Computed values

| Compound | Space group | System | Theory | Remark | Maximum zone-center phonon frequency (no LO-TO splitting) [cm⁻¹] |
|---|---|---|---|---|---|
| defect chalcopyrite CdAl2Se4 | #82 | on the lattice of MgAl2Se4 | Hartree-Fock | without LO-TO splitting | 389 |